First-principles data

## triclinic KGdYCl$_{4}$ (P1)
r2SCAN meta-GGA results
shear modulus: 18 GPa
Young's modulus: 45 GPa